Formula & Symmetry & Theory & Result \\
\hline
GdYO2Se & P3m1, #156 & DFT-r2SCAN & splitting between the top valence band and the next same-spin band 0.00 eV \\
Pb2VO(AsO4)2 & P21/c, #14 & r2SCAN+U & enthalpy of formation -1.74 eV per atom \\
C34H18O2 & C2, #5 & r2SCAN+rVV10 & minimum carbon–hydrogen bond distance d_min 1.08 Å; minimum carbon–oxygen bond distance d_min 1.22 Å; dNN(C–C) 1.37 Å \\
CsCaGaTe3 & Cmcm, #63 & r2SCAN+rVV10 & Ca NQCC (absolute value) 1.05 MHz; highest NQR transition frequency for Ca 0.221 MHz; electric field gradient Vzz at Ga -6.90 ×10²¹ V/m²; Ga quadrupolar asymmetry parameter ηQ 0.50; Ga NQCC (absolute value) 28.5 MHz; highest NQR transition frequency for Ga 14.9 MHz \\
Ca6Si2O & P21/c, #14 & DFT-r2SCAN & bulk modulus B 36 GPa \\
Cs2HgCl & Cmcm & r2SCAN+rVV10 & cell volume per atom 45.0 Å³/atom \\
C15H19NO2 & P-1, #2 & r2SCAN+rVV10 & enthalpy of formation -0.15 eV per atom \\
RbSnP2S7 & C2, #5 & r2SCAN+rVV10 & enthalpy of formation -0.55 eV per atom \\
NbCoPt2 & Pmmn, #59 & DFT-r2SCAN & average volume of niobium atoms by Bader partitioning 11.9 Å^3; average volume of cobalt atoms by Bader partitioning 11.0 Å^3; average volume of platinum atoms by Bader partitioning 18.0 Å^3 \\
KGaBr6 & P1, #1 & r2SCAN+rVV10 shifted to the HSE06 gap & index of refraction at 589 nm for light polarized 28° from the c-axis 1.75; n(589 nm) at 28° from the b axis 1.79; refractive index at 589 nm for light polarized at 43° to a 2.41 \\
HfCu8In3 & R3m & DFT-r2SCAN & reflectivity for light of wavelength 450 nm 59 %; reflectivity for light of wavelength 550 nm 65 %; reflectivity for light of wavelength 633 nm 70 %; reflectivity for light of wavelength 650 nm 70 % \\
Ta3Ru5 & Pbam, #55 & DFT-r2SCAN & interband imaginary permittivity ε″ at 3 eV 33; interband imaginary permittivity ε″ at 5 eV 18 \\
CsCeAuSe3 & Cmcm, #63 & r2SCAN+rVV10 & energy above the hull (EAH) 0.0 meV atom⁻¹; E_coh per atom 4.26 eV per atom; crystallographic density Dx 6.55 g/cm^3; energy of formation including the spin-orbit interaction -1.421 eV per atom \\
FeBON & P4/nmm & DFT-r2SCAN & D(EF) 0.091 per eV per atom \\
CaCrGe3 & P63/mmc, #194 & DFT-r2SCAN & average volume of calcium atoms by Bader partitioning 13.5 Å^3; average volume of chromium atoms by Bader partitioning 12.2 Å^3; average volume of germanium atoms by Bader partitioning 22.9 Å^3 \\
MgPd2Ga & Fm-3m, #225 & DFT-r2SCAN & minimum magnesium–palladium bond distance d_min 2.68 Å; minimum palladium–gallium bond distance d_min 2.68 Å \\
Nb6PdAu & Pm-3, #200 & DFT-r2SCAN & enthalpy of formation -0.14 eV per atom \\
La2YbRhO6 & P21/c, #14 & DFT-r2SCAN & ytterbium site moment 0.86 Bohr magnetons; rhodium site moment 0.05 Bohr magnetons \\
Th2PuN5 & C2/c, #15 & DFT-r2SCAN & electron density-of-states effective mass 4.7 mₑ; effective density of states in the conduction band at room temperature 2.6e+20 cm⁻³; E(next same-spin CB) − E(lowest CB) 0.00 eV; hole mass 1.5 mₑ; density of states effective mass of holes 1.7 mₑ; effective density of states in the valence band at room temperature 5.4e+19 cm⁻³ \\
Mg3Au6In & P21/m, #11 & DFT-r2SCAN & computed Eg (with SOC) 0.00 eV \\
LaNiIn & C2/m & DFT-r2SCAN & ρλ product along the least favorable axis 27.9 ×10⁻¹⁶ Ω m² \\
SrRh2Sn4 & Pnma, #62 & DFT-r2SCAN & ρλ product along the least favorable axis 73.7 ×10⁻¹⁶ Ω m² \\
Ti4V2In3C3 & C2/c & DFT-r2SCAN & ρλ product along the least favorable axis 44.2 ×10⁻¹⁶ Ω m² \\
M-type LuTaO4 & C2/c & DFT-r2SCAN & Ta NQCC (absolute value) 2049 MHz; highest NQR transition frequency for Ta 436 MHz \\
Ni5GaBi & P4/mmm, #123 & DFT-r2SCAN & enthalpy of formation -0.05 eV per atom \\
Rb2CaMgSb2 & P-4m2, #115 & r2SCAN+rVV10 & modulus of elasticity in shear 12.1 GPa; Young's modulus 30.9 GPa; Poisson coefficient 0.27; crystallographic density Dx 3.61 g/cm^3; bulk modulus under hydrostatic loading 22.7 GPa; elastic anisotropy (universal index) 0.92 \\
C13H15ClN2O & P21, #4 & r2SCAN+rVV10 & VB1–VB2 splitting 0.09 eV \\
Tl2NbBr4F2 & I4/mmm, #139 & DFT-HSE06 & largest unsigned sphere-projected magnetic moment among niobium sites 0.41 Bohr magnetons \\
CsK2Ag2Cl7 & I4/mmm, #139 & r2SCAN+rVV10 & number of 5p electrons per cesium atom in filled states 6.0; occupied Cs 5p band centre relative to EF -6.82 eV; number of 3p electrons per potassium atom in filled states 6.0; occupied K 3p band centre relative to EF -12.38 eV; number of 4d electrons per silver atom in filled states 9.5; occupied Ag 4d band centre relative to EF -3.60 eV \\
Sb2(HPO3)3 & P-1, #2 & r2SCAN shifted to the HSE06 gap & threshold energy for direct absorption of 1 per micrometer 5.33 eV; computed energy difference ΔE (absorption onset minus band gap) 0.11 eV; threshold energy for direct absorption of 10 per micrometer 5.47 eV; linear absorption coefficient (direct transitions, 589 nm) 0.00 per μm; theoretical maximum power conversion efficiency of a 0.5 μm thick solar cell from direct absorption 0.0 % \\
Mg11Rh2 & I-43m, #217 & DFT-r2SCAN & minimum magnesium–rhodium bond distance d_min 2.81 Å; dNN(Mg–Mg) 2.83 Å \\
Mg4CuZn & I422, #97 & DFT-r2SCAN & electric field gradient Vzz at Mg 1.11 ×10²¹ V/m²; Mg quadrupolar asymmetry parameter ηQ 0.88; Mg NQCC (absolute value) 5.32 MHz; highest NQR transition frequency for Mg 1.44 MHz; electric field gradient Vzz at Cu -2.06 ×10²¹ V/m²; Cu quadrupolar asymmetry parameter ηQ 0.00 \\